Computed values

r2SCAN meta-GGA predicts that orthorhombic terbium osmium oxide Tb3OsO7 (Cmcm) has a mean Tb Bader volume of 13.7 Å3, a mean Os Bader volume of 10.6 Å3 and a mean O Bader volume of 12.9 Å3.
r2SCAN meta-GGA gives monoclinic BiCmO3 (C2/m) a mean Bi Bader volume of 19.7 Å3, an average Bader volume of Cm of 17.1 Å3 and a mean O Bader volume of 13.9 Å3.
r2SCAN meta-GGA gives monoclinic Sr2AgIn2 intermetallic (C2/m) a mean Sr Bader volume of 22.6 Å3, a mean Ag Bader volume of 30.6 Å3 and a mean In Bader volume of 39.6 Å3.
r2SCAN meta-GGA predicts that orthorhombic silver chromium hafnium selenide AgCrHfSe4 (Imma) has a mean Ag Bader volume of 23.0 Å3, a mean Cr Bader volume of 11.2 Å3, a mean Hf Bader volume of 13.4 Å3 and a mean Se Bader volume of 29.4 Å3.
r2SCAN meta-GGA predicts that orthorhombic Zr3Sn intermetallic (Pmmn) has a mean Zr Bader volume of 20.0 Å3 and a mean Sn Bader volume of 29.7 Å3.
r2SCAN meta-GGA predicts that tetragonal lanthanum rhodium gallium silicide LaRh2GaSi (I4mm) has a mean La Bader volume of 21.0 Å3, a mean Rh Bader volume of 19.7 Å3, a mean Ga Bader volume of 16.0 Å3 and a mean Si Bader volume of 14.9 Å3.
r2SCAN meta-GGA predicts that monoclinic Lu2Os2Si2C (C2/m) has a mean Lu Bader volume of 14.1 Å3, a mean Os Bader volume of 21.7 Å3, a mean Si Bader volume of 14.8 Å3 and a mean C Bader volume of 11.7 Å3.
r2SCAN+rVV10 gives triclinic C15H8OCl4 (P1) a mean C Bader volume of 9.9 Å3, a mean H Bader volume of 6.3 Å3, a mean O Bader volume of 17.9 Å3 and a mean Cl Bader volume of 28.7 Å3.
r2SCAN meta-GGA gives tetragonal Ti2RhCu intermetallic (I4/mmm) a mean Ti Bader volume of 10.2 Å3, a mean Rh Bader volume of 21.4 Å3 and a mean Cu Bader volume of 16.3 Å3.
r2SCAN+rVV10 gives triclinic C28H24N4O14S6 (P-1) a mean C Bader volume of 9.7 Å3, a mean H Bader volume of 5.0 Å3, a mean O Bader volume of 16.1 Å3, a mean N Bader volume of 7.3 Å3 and a mean S Bader volume of 20.3 Å3.
r2SCAN meta-GGA predicts that trigonal magnesium rhodium germanide Mg2Rh3Ge (P-3m1) has a mean Mg Bader volume of 4.9 Å3, a mean Rh Bader volume of 20.2 Å3 and a mean Ge Bader volume of 13.8 Å3.
r2SCAN meta-GGA gives Sc7Au2S2 (Imm2) a mean Sc Bader volume of 13.4 Å3, a mean Au Bader volume of 37.2 Å3 and a mean S Bader volume of 26.5 Å3.
r2SCAN meta-GGA gives MgPd5In2 (I4/mmm) a mean Mg Bader volume of 5.7 Å3, a mean Pd Bader volume of 18.8 Å3 and a mean In Bader volume of 15.7 Å3.
r2SCAN+rVV10 predicts that monoclinic C11H8Br2 (P2_1) has a mean C Bader volume of 11.5 Å3, a mean H Bader volume of 6.1 Å3 and a mean Br Bader volume of 36.2 Å3.
r2SCAN meta-GGA predicts that orthorhombic Y6IrZn5 intermetallic (Cmmm) has a mean Y Bader volume of 16.8 Å3, a mean Ir Bader volume of 33.3 Å3 and a mean Zn Bader volume of 26.1 Å3.
r2SCAN+U predicts that Ba4Bi3CuO12 (I4/mmm) has a mean Ba Bader volume of 23.2 Å3, a mean Bi Bader volume of 12.5 Å3, a mean Cu Bader volume of 9.7 Å3 and a mean O Bader volume of 13.9 Å3.